DFT results

[HSE06] MgCdZnS3 (Imm2), (010) surface, 7.9 Å film: theoretical minimum vertical band gap = 3.290 eV
[HSE06+D3(BJ)] YHBrI (No. 187), neutral Br-site vacancy (V_Br), 32-atom cell: theoretical widest DOS gap near the Fermi level EF = 1.914 eV, theoretical HOMO-LUMO gap = 1.074 eV, total spin moment per cell = 1 μ_B, highest spin moment of any atom = 0.140 μ_B
[PBEsol] HfSTe, Sn substituting for Hf (12-fold site) in a sheet, 1 in 12: work function Φ = 5.11 eV
[LDA] ZrMoTe4 (No. 8), 2D slab, 2 layers: work function Φ = 5.41 eV
[r2SCAN] BaAg4Sb2 (P42/mnm): DOS near EF (about ±0.4 eV) = 0.216 states/eV per atom
[r2SCAN+rVV10] GeSb2Se4 (R3m): length of lattice vector a = 3.987 Å, lattice constant c = 39.58 Å, ρ_calc = 5.778 g/cm3, avg. NN distance rNN = 2.768 Å, average layer-to-layer distance = 13.19 Å
[PBEsol] MnCoO4 (Imma), (110) surface, 8.0 Å film (remark: doubtful): E_vac − E_CBM = 5.84 eV
[HISS] Pd2AgZn (No. 225), Pt incorporated on the Pd sublattice (Pt_Pd), 1 in 16: DOS near EF (about ±0.4 eV) = 0.170 states/eV per atom
[HSE06] BaMnPtO6 (No. 149): theoretical widest DOS gap near the Fermi level EF = 1.031 eV, theoretical HOMO-LUMO gap = 1.031 eV, highest spin moment of any atom = 2.668 μ_B
[LAK] WMoS3Se (No. 10), 2D slab, 1 layer: electron effective mass = 0.44 m_0
[r2SCAN] InAlSb2 (No. 160), Cd incorporated on the Al sublattice (Cd_Al), 1 in 7: length of lattice vector a = 4.501 Å, lattice constant c = 22.25 Å, average nearest-neighbor distance at the 4-coordinate dopant site = 2.814 Å, volumetric strain based on volume per atom = 0.822 %
[PBEsol] CaC2-type YC2, Ge incorporated on the C sublattice (Ge_C), 1 in 16: substitutional energy = 1.68 eV
[M11] BaOsTeO6 (No. 149) (remark: doubtful): theoretical widest DOS gap near the Fermi level EF = 6.924 eV
[HSE06] BaTeS3 (Pnma), (001) surface, 11.0 Å film: theoretical band gap = 2.83 eV
[vdW-DF2] BaAl2Ge2 (I4/mmm), (100) surface, 6.4 Å film: work function Φ = 4.02 eV
[PBEsol+U] NaNiF3 (No. 63), neutral F-site vacancy (V_F) (site 1 of 2), 30-atom cell (remark: not the ground state): total spin moment per cell = 11 μ_B, highest spin moment of any atom = 1.828 μ_B
[r2SCAN] Ta4CN (No. 12), neutral C-site vacancy (V_C), 36-atom cell, from the pure elements: formation energy = 2.59 eV
[AM05] Na2SrSnI6 (R3): theoretical widest DOS gap near the Fermi level EF = 2.967 eV, theoretical HOMO-LUMO gap = 2.967 eV
[HSE12+SOC] Zn4SSe3 (No. 8), neutral S-on-Se antisite (S_Se) (site 2 of 3), 32-atom cell: theoretical widest DOS gap near the Fermi level EF = 2.711 eV, theoretical HOMO-LUMO gap = 2.711 eV
[PBEsol] Pt3In7 (No. 229), Al incorporated on the Pt sublattice (Al_Pt), 1 in 12 (remark: doubtful): substitutional energy = 1.87 eV
[HSE12s] Ti3MoRh2 (P4/mmm), (110) surface, 6.6 Å film: DOS near EF (about ±0.2 eV) = 0.708 states/eV per atom
[BLYP] TiRuNiAl (No. 216), neutral Al-on-Ru antisite (Al_Ru), 32-atom cell: DOS near EF (about ±0.4 eV) = 0.682 states/eV per atom
[LDA] SiC2N4 (No. 224), Cd incorporated on the Si sublattice (Cd_Si), 1 in 4: theoretical widest DOS gap near the Fermi level EF = 3.933 eV, theoretical HOMO-LUMO gap = 0.016 eV
[mBEEF] HfPdNi (I4mm), (110) surface, 11.6 Å film: DOS near EF (about ±0.2 eV) = 0.559 states/eV per atom
[r2SCAN] NbMoIr3Co3 (No. 38): net spin moment = 0.46 μ_B/atom
[GAM] Rb2P2MnS6 (No. 14) (remark: doubtful: it includes the strain energy of another functional's geometry): ΔEf = -0.79 eV atom⁻¹
[r2SCAN+SOC] Tl2Pb2Se3 (No. 12): electron effective mass = 0.20 m_0
[r2SCAN] IrPdCo2Si2 (No. 99): elastic constant C13 = 185.7 GPa, elastic constant C33 = 327.1 GPa, elastic constant C44 = 65.73 GPa, highest spin moment of any atom = 1.127 μ_B, Hill-averaged Poisson ratio = 0.357, longitudinal wave speed cL in a polycrystal = 5.465 km/s
[PBEsol] Ti3CrCN3 (R3m), neutral N vacancy (site 2 of 3), 32-atom cell: DOS near EF (about ±0.4 eV) = 0.420 states/eV per atom, spin polarization ratio near the Fermi energy = 5.83 %, total spin moment per cell = 7.468 μ_B, highest spin moment of any atom = 2.058 μ_B
[HSE06] Au2GeSb (Pmmn), (100) surface, 12.5 Å film: theoretical band gap = 0.00 eV
[N12-SX] (110) Al2AsSb surface (No. 38), 7.7 Å film: work function Φ = 4.27 eV
[r2SCAN] (0001) TiAu3Zn3 surface (No. 148), 12.0 Å film (remark: doubtful): work function Φ = 3.93 eV